Calculated properties

At the r²SCAN on HSE06 geometries level, the Ta–Zn complex (Ta_Sn–Zn_Sn) in rutile SnO2 (charge +1, spin 1, about C1 symmetry, nucleus: Sn with 6 O at 2.02 to 2.21 Å, 3.69 Å from the atom with the most spin) shows a net spin on the atom (in its Voronoi cell) of -0.008 electrons. At the PBEsol on HSE06 geometries level, Mg on Si's site in 3C-SiC [F-43m] (3C polytype, charge 0, spin 1, about C3v symmetry, nucleus: Si with 4 C at 1.89 Å, 3.43 Å from the atom with the most spin, mean of 3 alike) (remark: the isotropic part lacks core polarization) shows an isotropic ²⁹Si hyperfine coupling a of 1.83 MHz and an axial ²⁹Si hyperfine coupling b (A∥ = a + 2b) of -0.10 MHz. At the HSE06 level, Co on Hf's site in HfSiO4 [I41/amd] (in its lowest form at each charge) (remark: the supercell may bias an open shell's anisotropy; not checked against measurements) shows a lowest principal value of the elastic dipole (positive if it expands the crystal) (charge -2, Fermi level at the valence band top) of 2.7 eV, a middle principal value of the elastic dipole (positive if it expands the crystal) (charge -2, Fermi level at the valence band top) of 3.8 eV and a highest principal value of the elastic dipole (positive if it expands the crystal) (charge -2, Fermi level at the valence band top) of 10.2 eV. According to r²SCAN+rVV10, NH2 on AlN(0001), top Al atoms three-quarters OH-terminated and one-quarter H2O-terminated (undissociated, 1.00 molecules/nm²) (remark: the slab has an unscreened polarization field; the surface is metastable, as it has a lower form) has a net Bader charge on the adsorbate of 0.04 e, a vacuum level shift on adsorption of -0.37 eV and a magnitude of the adsorbate's Hirshfeld spin moment of 0.90 μB. According to r2SCAN, Mn migration by the vacancy mechanism in MoP [P-6m2] (on Mo's site, paired with a vacancy of Mo) has a Bader charge of Mn (at the transition state) of 0.75 e, a magnetic moment of Mn (at the transition state) of 2.82 μB, a relaxation volume (at the transition state) of 2.6 Å³, a shortest Mn-P distance (at the transition state) of 2.32 Å and a shortest Mn-Mo distance (at the transition state) of 2.58 Å. According to RPBE on rescaled rev-vdW-DF2 geometries, Nb in place of one Rh atom 3.7 Å below the Rh(100) surface (remark: the same calculation in rev-vdW-DF2 missed its lab check on pure metals) has a substitution energy (Nb taken from solid Nb, Rh returned to solid Rh) of -1.65 eV. According to DD-PBE0, an O vacancy holding one H in amorphous In-Ga-Sn oxide (In:Ga:Sn = 4:1:1) (mean over sites) (remark: a learned potential made the glass; not checked against measurements; leaves out levels buried in the valence band, so may be too shallow; some of its traps are shallow in r2SCAN, and may ionise in a larger cell) has a filled Kohn-Sham defect level relative to the conduction band minimum (charge -1) of -1.36 eV. At the HSE06 ΔSCF on r²SCAN+rVV10 geometries level, a C atom (bonded to O and Ru; one of 3 alike) of intact adsorbed tricarbonyl(1,3-cyclohexadiene)ruthenium on ZrO2(-111) (monoclinic, hydroxylated, bridging OH at 4.5 nm⁻²) (surface coverage 0.75 nm⁻²) (remark: its lab check passed, but had no case like this) shows a core-level C 1s binding energy (from the vacuum level of the adsorbate-free surface, calibrated to one measured line) of 292.93 eV. According to harmonic transition-state theory on r²SCAN+rVV10//rev-vdW-DF2, Ru(acac)3* → Ru(CH3C(O)CHC(CH2)O)(acac)2* + H* on CO-modified Ru(10-15) (CO coverage 5.9 nm⁻²) (1.69 nm² cell, acac: acetylacetonate) (remark: the same calculation in rev-vdW-DF2 missed its lab check on clean surfaces' barriers; any barrier to entering the layer is left out; may be too fast, as any rise to the separated fragments isn't counted) has a log10 of the reaction probability per collision from the gas (300 °C, if the layer doesn't block it) of 0.0. At the RPBE ΔSCF on r²SCAN+rVV10 geometries level, a C atom (in a molecule with no bond to the surface; bonded to H and 2 C; one of 2 alike) of intact adsorbed pyrrole on bare Cu(111) (coverage 1.14 per nm²) (remark: its lab check passed, but had no case like this; a charge-transfer final state, so the main line may lie higher) shows a core-level C 1s binding energy (from the Fermi level, calibrated to one measured line) of 284.58 eV. According to HSE06 ΔSCF on r²SCAN+rVV10 geometries, an O atom (in C4H13HfO4; bonded to C and Hf; one of 3 alike) of reacted Hf(OMe)4 (turned into C4H13HfO4 (with H from the slab, on O)) on a-SiO2 with 2.1 OSiMe3/nm² and 2.1 OH/nm² (surface coverage 0.69 nm⁻²) (remark: not checked against measurements; one small patch, and a learned potential made the glass; the surface is metastable, as it has a lower form; other products may be lower) has a core-level O 1s binding-energy shift (relative to O bonded to C and Hf in gaseous Hf(OMe)4) of -1.22 eV. At the r2SCAN level, O vacancy decorated with 2 H atoms near the amorphous SiO2/amorphous InGaZnO4 interface (5.6 Å into the a-SiO2 from interface 1) (remark: one site in one model; includes a wider rearrangement of the stack; an unsure charge correction; the passivant doesn't stay bonded at the defect; not checked against measurements) shows a passivation reaction energy (negative if exothermic) exchanging atoms with H2 molecules (Fermi level at mid-gap of amorphous InGaZnO4) of -1.48 eV. At the PBEsol on HSE06 geometries level, the Mn–P complex (Mn_Ga–P_N) in wurtzite GaN (charge +1, spin 3/2, about Cs symmetry, nucleus: Mn with 3 N at 1.88 to 1.89 Å and 1 P at 2.21 Å, part of the defect and with the most spin) shows a net spin on the atom (in its Voronoi cell) of 2.684 electrons. At the G0W0@ωB97X-D3(BJ)//ωB97X-D3(BJ) level, gaseous Ta(NEt)H3 (name: (ethylimido)trihydridotantalum) (remark: not checked against measurements) shows a binding energy of occupied level 1 (counted from the highest, with levels of like energy grouped) of 10.0 eV, a binding energy of occupied level 2 (counted from the highest, with levels of like energy grouped) of 11.1 eV, a binding energy of occupied level 3 (counted from the highest, with levels of like energy grouped) of 12.3 eV, a binding energy of occupied level 4 (counted from the highest, with levels of like energy grouped) of 13.3 eV, a binding energy of occupied level 5 (counted from the highest, with levels of like energy grouped) of 13.3 eV and a binding energy of occupied level 6 (counted from the highest, with levels of like energy grouped) of 13.9 eV. According to transition-state theory on HSE06-D3(BJ)//r²SCAN+rVV10, the etch step CCl4(g) → CCl3 (near the surface, with no covalent bond to it) + Cl (on 1 Zn), where the CCl3 is held as a cation (CCl4 breaking its C-Cl bond) on bare zinc-blende ZnS(110) (1.22 nm² cell) (remark: not checked against measurements; the saddle may be that of another motion) has a log10 of the rate of crossing the barrier in s⁻¹ (from the gas at 1 Torr, per free site, 25 °C) of -10.5, a log10 of the rate of crossing the barrier in s⁻¹ (from the gas at 1 Torr, per free site, 250 °C) of -4.9, a log10 of the rate of crossing the barrier in s⁻¹ (from the gas at 1 Torr, per free site, 600 °C) of -1.8, a log10 of the rate constant of crossing the barrier in s⁻¹ (from the adsorbed state, 25 °C) of -8.4, a log10 of the rate constant of crossing the barrier in s⁻¹ (from the adsorbed state, 250 °C) of 0.9 and a log10 of the rate constant of crossing the barrier in s⁻¹ (from the adsorbed state, 600 °C) of 5.8. According to spin-polarized r²SCAN+rVV10 on geometries relaxed without spin, the TiN/o-Hf0.5Zr0.5O2/TiN stack in short circuit ((001)-oriented Pca2_1 film, Ti-terminated (111) electrodes) (t = 8 cation planes, cation-ordered alloy, rock-salt TiN strained to lattice-match the film, sharp single-domain model, P measured from the cubic fluorite phase, Al substituted for the electrode metal in its first plane at the top interface, P directed away from the top interface) (remark: the same calculation in HSE06 missed its lab check; the film became distorted at an interface) has an electron barrier (interface that the polarization points away from) of 0.79 eV, an electron barrier (interface that the polarization points toward) of 0.38 eV, a hole barrier (interface that the polarization points away from) of 3.78 eV and a hole barrier (interface that the polarization points toward) of 4.19 eV.